At the r²SCAN+rVV10 level, the band of the Si-O stretch of OH bonded to Ru and Si (one mode per cell) at the reacting site after the step O-Ru(C5H5)* + HCOOH → O-Ru(O2CH)* + CpH (earlier: RuCp2 binds at O-H and loses Cp as CpH) on SiO2(101) (α-cristobalite, 4.9 single silanols/nm²) (1.6 nm² cell) (remark: such values missed their lab check in r2SCAN+rVV10; the product may have lower forms; less sure, as it couples to atoms that were held) shows a harmonic wavenumber of 817 cm^-1.